First-principles data

With ωB97M-V//ωB97X-D3(BJ), we obtain for the gas-phase protolysis Pt(CH3)3Cp + HBr → Pt(CH3)2CpBr + CH4 (remark: this method missed its lab check on transition metals' reaction enthalpies) a 298 K reaction enthalpy of -94.7 kJ/mol, a reaction free energy ΔG at 100 °C and 1 bar of -87.2 kJ/mol, a reaction free energy ΔG at 200 °C and 1 bar of -85.3 kJ/mol, a reaction free energy ΔG at 300 °C and 1 bar of -83.3 kJ/mol and a reaction free energy ΔG at 400 °C and 1 bar of -81.2 kJ/mol.
Calculations on Sc(OH)2Br + H2O → Sc(OH)3 + HBr (gas-phase protonolysis) with PW6B95-D3(BJ)//ωB97X-D3(BJ) (remark: the same calculation in ωB97M-V missed its lab check on transition metals' reaction enthalpies; a structure keeps a stray imaginary mode) yield a 298 K reaction enthalpy of 52.5 kJ/mol.
With PBE0-D3(BJ)//ωB97X-D3(BJ), we obtain for Nb(NH2)2Cl3 + NH3 → Nb(NH2)3Cl2 + HCl (gas-phase protonolysis) (remark: the same calculation in ωB97M-V missed its lab check on transition metals' reaction enthalpies) a 298 K reaction enthalpy of 64.9 kJ/mol.
Calculations on the gas-phase formation of WH3F3 and AlH2F from WH2F4 and AlH3 via ligand exchange with PBE0-D3(BJ)//ωB97X-D3(BJ) (remark: not checked against measurements) yield a 298 K reaction enthalpy of -98.5 kJ/mol.
With PBE0-D3(BJ)//ωB97X-D3(BJ), we obtain for the vapor-phase protonolysis of Al(CH3CH(CH3)O)(CH3)2 with CH3OH, yielding Al(CH3CH(CH3)O)(CH3O)(CH3) + CH4 a 298 K reaction enthalpy of -131.8 kJ/mol.
With PW6B95-D3(BJ)//ωB97X-D3(BJ), we obtain for the gas-phase formation of RuHCl3 and SiCl(CH3)3 from RuCl4 and SiH(CH3)3 via ligand exchange (remark: not checked against measurements; a ground state's spin is unsure) a 298 K reaction enthalpy of -90.1 kJ/mol.
Calculations on the gas-phase formation of NbH2F3 and SiH3F from NbHF4 and SiH4 via ligand exchange with ωB97M-V//ωB97X-D3(BJ) (remark: not checked against measurements) yield a 298 K reaction enthalpy of 48.8 kJ/mol, a reaction free energy ΔG at 100 °C and 1 bar of 43.6 kJ/mol, a reaction free energy ΔG at 200 °C and 1 bar of 42.3 kJ/mol, a reaction free energy ΔG at 300 °C and 1 bar of 41.1 kJ/mol and a reaction free energy ΔG at 400 °C and 1 bar of 39.9 kJ/mol.
With PBE0-D3(BJ), we obtain for the gas-phase reaction CH2CNCCH → CHCNC + CH2 (remark: not checked against measurements) a ΔH_298K of reaction of 415.5 kJ/mol and an entropy change on reaction at a temperature of 298 K and a pressure of 1 bar of 148 J/(mol K).